Computed values

Q: What does hybrid DFT (HSE06) give for diffusion of interstitial vanadium in zinc monosulfide [F-43m, cubic] (zinc-blende, q=+2, unpaired electrons: 3) (remark: By the program's test, r2SCAN's top is a crossing of two electronic states, and not a smooth saddle)?
A: The 3D migration barrier is 1.64 eV.

Task: estimate the DFT (r2SCAN) result for diffusion of interstitial Au in beryllium monoxide [P6₃mc, hexagonal] (wurtzite, q=-1) (remark: In r2SCAN a form with the displaced host atom further from the guest, or the host further rearranged, lies up to 0.3 eV below the lowest compact form).
Answer: migration barrier within the (0 0 1) plane 1.32 eV and Em (3D, upper bound) 1.72 eV